formula & symmetry & theory & result \\
\hline
orthorhombic Ca$_3$Ag$_2$In$_9$ & Immm & r2SCAN & nearest neighbours (In–In) 2.84 Å; nearest neighbours (Ag–In) 2.91 Å; nearest neighbours (Ca–Ag) 3.32 Å; nearest neighbours (Ca–In) 3.38 Å \\
triclinic Ag$_2$PbNpCl$_8$ & P$\bar{1}$ & r²SCAN+rVV10 & nearest neighbours (Ag–Cl) 2.49 Å; nearest neighbours (Np–Cl) 2.58 Å; nearest neighbours (Pb–Cl) 2.83 Å \\
monoclinic Ba$_2$AgGaN & P2$_1$/m & r²SCAN+rVV10 & nearest neighbours (Ga–N) 1.88 Å; nearest neighbours (Ag–Ga) 2.63 Å; nearest neighbours (Ba–N) 2.66 Å \\
gamma-In$_2$Se$_3$ & - & r²SCAN+rVV10 & nearest neighbours (In–Se) 2.57 Å \\
orthorhombic HfCu$_2$Au & Pmmn & r2SCAN & nearest neighbours (Cu–Au) 2.63 Å; nearest neighbours (Hf–Cu) 2.72 Å \\
rhombohedral Sc$_3$MgZn$_8$ & R3m & r2SCAN & nearest neighbours (Zn–Zn) 2.58 Å; nearest neighbours (Sc–Zn) 3.02 Å; nearest neighbours (Mg–Zn) 3.03 Å \\
Zr4C3As & P63/mmc & r2SCAN & nearest neighbours (Zr–C) 2.29 Å; nearest neighbours (Zr–As) 2.76 Å \\
tetragonal HfCoPt$_2$ & P4/mmm & r2SCAN & nearest neighbours (Co–Pt) 2.78 Å; nearest neighbours (Hf–Pt) 2.78 Å \\
trigonal NaBaLaCl$_6$ & P$\bar{3}$1c & r²SCAN+rVV10 & nearest neighbours (Na–Cl) 2.77 Å; nearest neighbours (La–Cl) 2.79 Å; nearest neighbours (Ba–Cl) 3.07 Å \\
orthorhombic Hf$_2$ZrNiIr$_2$Al$_3$ & Amm2 & r2SCAN & nearest neighbours (Ni–Al) 2.44 Å; nearest neighbours (Ir–Al) 2.71 Å; nearest neighbours (Hf–Ir) 2.75 Å; nearest neighbours (Zr–Ir) 2.77 Å \\
monoclinic K$_5$BaNbP$_4$ & Cc & r²SCAN+rVV10 & nearest neighbours (Nb–P) 2.40 Å; nearest neighbours (Ba–P) 3.23 Å; nearest neighbours (K–P) 3.24 Å \\
orthorhombic Gd$_2$ThP$_3$ & Immm & r2SCAN & nearest neighbours (Gd–P) 2.88 Å; nearest neighbours (Th–P) 2.90 Å \\